{"formula": "MoSi2", "sg": "I4/mmm, tetragonal", "case": "antimony atom occupying a molybdenum lattice site", "xc": "LAK + defect scattering theory", "remark": "not checked against measurements; only the initial slope, as a whole at.% may add far less; may not be converged with the cell's size", "residual resistivity in the dilute limit (averaged over directions) [μΩ cm per at.%]": 569}
{"formula": "Si in place of Al paired with C in place of N at the 180° domain wall on (10-10) in wurtzite AlN", "case": "the zigzag inversion boundary IDB*, charge 0, defect at (0.333, 0.667, 0) and (0.333, 0.667, -0.5) of the non-polar parent's cell, one defect per 93 Å² of wall", "xc": "PBEsol on r2SCAN+rVV10 geometries", "remark": "not checked against measurements", "binding energy to the wall (positive if they attract) [eV]": 0.117, "size of its energy difference between the two domains [eV]": 0.702}
{"formula": "free-standing (112) slab of tetragonal (P42/nmc) HfO2 with 6 cation layers", "case": "indexed with a = 3.6 Å, b = 3.6 Å, c = 5.2 Å, no adsorbates, symmetry imposed", "xc": "PBEsol on r2SCAN+rVV10 geometries", "remark": "not checked against measurements", "energy of the crystal that it was cut from relative to the bulk monoclinic (P21/c) phase [meV per cation]": 134.8}
{"formula": "α-quartz GeO2", "case": "vacancy on the germanium sublattice, charge 0, atom: Ge with 4 O at 1.73 to 1.82 Å, 1.7 Å from the defect", "xc": "HSE06 ΔSCF on r2SCAN geometries", "remark": "such values missed their lab check", "core-level Ge 2p binding-energy shift (relative to the perfect crystal) [eV]": 0.29}